First-principles data

| crystal | symmetry | case | method | phonon frequency at 50% of cumulative κ_lat (grain size 100 nm) [1/cm] | phonon frequency at 90% of cumulative κ_lat (grain size 100 nm) [1/cm] |
|---|---|---|---|---|---|
| Bi2BaO6 | P-31m | temperature: 300 K | r2SCAN meta-GGA | 57 | 216 |
| In5AgSe4S4 | P-42m | temperature: 300 K | r2SCAN+rVV10 | 39 | 81 |
| ZnMgO2 | P3m1 | temperature: 300 K | r2SCAN meta-GGA | 132 | 339 |
| Sc2SrSi3O10 | P2_1/m | temperature: 600 K | r2SCAN meta-GGA | 79 | 374 |
| AlBa3As3 | Cmce | temperature: 600 K | r2SCAN+rVV10 | 31 | 80 |
| MgSrBaSe3 | Pnma | temperature: 300 K | r2SCAN+rVV10 | 51 | 112 |
| KNdS2 | R-3m | at 600 K | r2SCAN+rVV10 | 73 | 130 |
| Mn2CrO4 | C2/c | at 300 K | r2SCAN+U | 100 | 255 |
| niobium(V) oxychloride | P-42_1m | temperature: 300 K | r2SCAN+rVV10 | 200 | 820 |
| Eu2KI5 | P2_1/c | temperature: 300 K | r2SCAN+rVV10 | 20 | 66 |
| TaCu3TeS3 | R3m | temperature: 600 K | r2SCAN meta-GGA | 44 | 64 |
| ScNiON | P4/mmm | temperature: 300 K | r2SCAN meta-GGA | 203 | 380 |